Simulation summary

Task: estimate the r²SCAN+rVV10 result for a neutral Se vacancy in CdZnSe2 (I-42d) (Se-rich).
Answer: ΔE_f without atomic relaxation 4.25 eV and change in net magnetic moment 0.0 μ_B

Q: What does r2SCAN meta-GGA give for a neutral vacant C site in manganese zinc carbide Mn3ZnC (Pm-3m) (in the carbon-rich limit)?
A: The ΔE_f without atomic relaxation is 1.05 eV and the change in net magnetic moment is 1.5 μ_B.

Q: What does r²SCAN+rVV10 give for a neutral vacant Sb site in PrSbTe (P4/nmm) (in the antimony-rich limit)?
A: The ΔE_f without atomic relaxation is 1.30 eV and the change in net magnetisation with 4f moments omitted is 0.0 μ_B.

Q: What does r2SCAN meta-GGA give for a neutral vacant Sn site in Rh-Sn compound RhSn4 (P3121) (Wyckoff position 3b (0.08, 0, 5/6), Sn-rich conditions)?
A: The ΔE_f without atomic relaxation is 0.94 eV and the change in net magnetic moment is 0.0 μ_B.

Task: estimate the r2SCAN meta-GGA result for a neutral Si vacancy in C40 NbSi2 (P6222) (Si-rich).
Answer: ΔE_f without atomic relaxation 2.73 eV and change in net magnetic moment 0.0 μ_B

Task: estimate the r2SCAN meta-GGA result for a neutral vacant As site in Ga8As7N (F-43m) (24g site at (0.5, 0.25, 0.25), under As-rich conditions).
Answer: ΔE_f without atomic relaxation 3.11 eV

Task: estimate the r2SCAN meta-GGA result for a neutral vacant Se site in Be5Te3Se2 (I-4m2) (in the selenium-rich limit).
Answer: ΔE_f without atomic relaxation 5.48 eV and change in net magnetic moment 0.0 μ_B

Q: What does r2SCAN meta-GGA give for a neutral vacant Ti site in delta′-Ti2N (I41/amd) (in the titanium-rich limit)?
A: The ΔE_f without atomic relaxation is 4.16 eV and the change in net magnetic moment is 0.0 μ_B.

Q: What does r2SCAN meta-GGA give for a neutral Bi vacancy in Tb2BiO2 (I4/mmm) (Bi-rich)?
A: The ΔE_f without atomic relaxation is 1.65 eV.

Q: What does r²SCAN+U give for a neutral vacant O site in orthorhombic FeCaO3 (lattice site 8d, (x, y, z) = (0.21, 0.54, 0.71), μ_O at the O-rich limit)?
A: The ΔE_f without atomic relaxation is 2.53 eV and the change in net magnetic moment is 2 μ_B.

Q: What does r²SCAN+U give for a neutral vacant H site in KVH2P2O6 (Cmc21) (under H-rich growth conditions, 4a site at x = 0, y = 0.17, z = 0.55)?
A: The ΔE_f without atomic relaxation is 1.71 eV and the change in net magnetic moment is 1 μ_B.

Task: estimate the r2SCAN meta-GGA result for a neutral vacant Al site in Ca-Y-Pd-Al compound CaYPd4Al2 (P-6m2) (in the aluminum-rich limit).
Answer: ΔE_f without atomic relaxation 2.38 eV and change in net magnetic moment 0.0 μ_B